hybrid DFT (HSE06) predicts that N on O's site in wurtzite ZnO (P63mc) (charge +2, spin 1/2, about Cs symmetry, nucleus: Zn with 4 O at 1.92 to 2.00 Å, 2.68 Å from the atom with the most spin) (remark: this charge is never the stable one) has a ⁶⁷Zn quadrupolar coupling constant CQ of 27.2 MHz, an electric field gradient asymmetry parameter of 0.12, a net unpaired spin inside the atomic Voronoi polyhedron of 0.001 electrons, a PAW-sphere s spin population of the atom of -0.001 electrons, a p-orbital spin population in the atom's PAW sphere of -0.002 electrons and a d-orbital spin population in the atom's PAW sphere of 0.004 electrons. hybrid DFT (HSE06) gives a P_O center in IGZO (P2/m) (Ga and Zn ordered in rows, charge +2, spin 1/2, on the O site with 2 Ga and 2 Zn at a mean 2.03 Å, about C1 symmetry, nucleus: Zn with 3 O at 1.83 to 1.99 Å and 1 P at 2.30 Å, 2.3 Å from the atom with the most spin) (remark: this charge is never the stable one) a ⁶⁷Zn quadrupolar coupling constant CQ of -45.8 MHz, an electric field gradient asymmetry parameter of 0.82, a net unpaired spin inside the atomic Voronoi polyhedron of 0.116 electrons, a PAW-sphere s spin population of the atom of 0.007 electrons, a p-orbital spin population in the atom's PAW sphere of 0.042 electrons and a d-orbital spin population in the atom's PAW sphere of 0.037 electrons.